Calculated properties

Crystal; Space group; Case; Theory; Volume [Å³ per atom]
RuCo3Y2Si2Ge2; Pmm2; (1,1) superlattice; GGA-PBEsol; 15
SnCa6GeO2; Pmma; (2,2) superlattice; r²SCAN; 22